At the LDA+U level, Zn3MnO4 (P3m1) shows a twist of the spin spiral, by the generalised Bloch theorem of 759 ° per nm.

According to LDA+U, MnHfN2 (P3m1) has a twist of the spin spiral, by the generalised Bloch theorem of 742 ° per nm.